Calculated properties

According to SevenNet-l3i5 (machine-learned potential), NaLiTaNbO6 (R3) has a formation energy of -2.5 eV/atom.
According to r2SCAN, the (10-10) surface of MnPdGe (P-62m) (16.3 Å film) (remark: doubtful: it includes the strain energy of another functional's geometry) has a surface energy of 1.3 J/m2.
According to PBEsol, a neutral Sn-on-Li antisite (SnLi) in LiPd2Sn (Fm-3m) (32-atom cell, μi = μi(pure element)) has a formation energy of 1.2 eV.
At the LDA level, a (100)-oriented surface of ferroselite (iron diselenide) (11.8 Å thick film) (remark: doubtful) shows a work function of 4.9 eV.
At the revPBE level, a (010) film of ZrO2 (about 8 Å thick, with Ti for the outermost Zr) shows an ionization energy of 4.9 eV.
At the PBE level, a (11-20)-oriented surface of ordered In0.6Al0.4As0.4Sb0.6 (R3m) (8.9 Å thick film) shows a surface energy of 0.4 J/m2.
At the PBEsol level, InGaNAs (Pmm2) shows a density of states within about 0.4 eV of the Fermi level of 0.250 states/eV per atom and an energy of mixing from Ga2NAs and In2NAs in the P-4m2 structure of 6.672 meV/atom.
According to r2SCAN, Sr substituting for Rb in cubic perovskite RbMgF3 (Pm-3m) (12.5% Sr) has a lattice constant a of 4.085 Å, a mean distance from the doped site to its 12 nearest neighbours of 2.757 Å and a change in volume per atom of 1.821 %.
According to HSE06@PBE, ordered Ga0.25Al0.75P0.75As0.25 (Cm) has a computed band gap of 2.1 eV.
According to PBE+D3(BJ), a sheet of W3MoS6Se2 (Cm) (1 layer) has a computed band gap of 1.8 eV.
At the PBEsol level, a (001)-oriented surface of Pt3Au (C2/c) (4.6 Å thick film) shows a computed band gap of 0.0 eV.
At the r²SCAN+D3(BJ) level, a (010)-oriented surface of aluminum niobate (AlNbO4) (Pbcn) (16.9 Å thick film) shows a computed smallest direct gap of 3.173 eV.
At the PBEsol level, a (110)-oriented surface of Fe2CoPd (P4/mmm) (5.7 Å thick film) shows a density of states within about 0.2 eV of the Fermi level of 0.717 states/eV per atom, a spin polarisation near the Fermi level of -57.81 % and a largest spin moment on one atom of 2.974 μB.
At the PBEsol level, a neutral Mo vacancy in a sheet of MoTe4Br (36-atom cell) shows a height between the outermost atoms of 4.822 Å, a mean outward shift of the defect site's first shell of neighbours of 0.013 Å and a largest shift of a host atom of 0.711 Å.
At the vdW-DF-cx level, a (001)-oriented surface of rock-salt zinc oxide (10.7 Å thick film) shows an ionization energy of 4.9 eV. Experimentally, ZnO (P63mc) has an ionisation energy of 7.82 eV (photoemission threshold).
According to PBEsol, a (110)-oriented surface of zinc telluride (ZnTe) (F-43m) (15.0 Å thick film) has a surface energy of 0.3 J/m2. In experiments on it, the surface energy is 0.56 J/m² ((110) face, fracture energy, fracture experiments).
According to r2SCAN, Sn2CGe (P-4m2) has a density of states within about 0.4 eV of the Fermi level of 0.123 states/eV per atom.
At the PBE level, a (010)-oriented surface of TiWAl6 (C2/m) (3.8 Å thick film) shows a mean distance to the nearest neighbour of 2.635 Å, a distance between the film's outermost nuclei of 2.046 Å and a shortest distance between two atoms of 2.590 Å.
According to r2SCAN, lithium metaborate (LiBO2) (P21/c) has a formation energy of -2.6 eV/atom. When it is measured, the formation enthalpy is -1032.2 kJ/mol (298.15 K).
At the PBEsol level, a (10-10)-oriented surface of Au2CuSn3 (P-3m1) (7.4 Å thick film) shows a mean distance to the nearest neighbour of 2.659 Å, a distance between the film's outermost nuclei of 5.937 Å and a shortest distance between two atoms of 2.586 Å.
According to HSE06, the (110) surface of Si (Ia-3) (9.3 Å film, hydrogen-capped) has a computed band gap of 1.2 eV. Experiment gives bulk Si (BC8, Ia-3) a band gap of 0.03 eV (direct).
At the r2SCAN level, a neutral O interstitial (O_i) in fcc copper (supercell size: 27 atoms) shows a density of states within about 0.4 eV of the Fermi level of 0.259 states/eV per atom.
At the SCAN level, a neutral Al-on-Zr antisite (AlZr) in hexagonal Laves phase zirconium dialuminide (36-site supercell, μ_Al at the Al-rich limit) (remark: doubtful: it includes the strain energy of another functional's geometry) shows a formation energy of 0.5 eV.
At the MACE-MPA-0 (machine-learned potential) level, BaAu2PbO4 (C2/m) shows a lowest optical phonon at the zone centre (negative if imaginary) of 38.73 cm⁻¹.
At the PBEsol level, a neutral Te vacancy (VTe) (next to 3 Mn) in a sheet of MnBi2Te4 (biaxial strain ε∥ = +0.8%, cell size 28 atoms) (remark: doubtful: the moment doesn't fit the electron count, so bands are partly filled on this k-mesh) shows a net spin moment of the cell of 19.59 μB and a largest spin moment on one atom of 4.037 μB.
At the PBEsol level, the (110) surface of RuZnB4 (Pmm2) (9.8 Å film) shows a computed band gap of 0.0 eV.
According to r2SCAN, a neutral Ti vacancy (VTi) in TiZrCN (P4/mmm) (supercell size: 32 atoms) has a density of states within about 0.4 eV of the Fermi level of 0.222 states/eV per atom.
According to LDA, a neutral Sb vacancy in Ga3SbAs2 (P3m1) (24-atom cell, from the pure elements) (remark: doubtful: it includes the strain energy of another functional's geometry) has a formation energy of 2.8 eV.
At the PBEsol level, LaCo2Ni2Zn (Ama2) shows a density of 8.540 g/cm³, a mean distance to the nearest neighbour of 2.495 Å, a lattice constant a of 7.828 Å, a lattice constant b of 5.087 Å, a lattice constant c of 8.585 Å and a mean distance from Ni to its 6 nearest neighbours of 2.439 Å.
At the PBE level, a (11-20)-oriented surface of TaWC (P3m1) (4.6 Å thick film) (remark: doubtful: it includes the strain energy of another functional's geometry) shows a surface energy of 3.5 J/m2.
At the PBE level, ordered Sn0.75Ge0.25O2 (I-42m) shows a formation energy of -1.5 eV/atom.
According to HSE06@PBE, 2H-MoS2 (P63/mmc) (under +2% of biaxial strain in the (0001) plane) has a computed widest gap near the Fermi level of 1.180 eV and a computed gap between filled and empty levels of 1.180 eV.